Formula; Symmetry; Theory; Result
Ba2CoWO6; Fm-3m; r²SCAN+U; mean spins with what they induce (Co) 3 μB
MgCu2-type Al2Eu; -; r²SCAN+U; mean spins with what they induce (Eu) 7.24 μB
Tc2PdTlO8; P-1, No. 2; r2SCAN; mean spins with what they induce (Pd) 0.63 μB
FeLaBa2O6; Fm-3m, No. 225; r²SCAN+U; mean spins with what they induce (Fe) 3 μB
NiPtB2O6; R-3, No. 148; r²SCAN+U; mean spins with what they induce (Ni) 2 μB
Sc2GaVO6; R3; r²SCAN+U; mean spins with what they induce (V) 2 μB
NiAs2O6; P-31m, No. 162; r²SCAN+U; mean spins with what they induce (Ni) 2 μB
NbCoIr; P63/mmc; r2SCAN; mean spins with what they induce (Co) 0.85 μB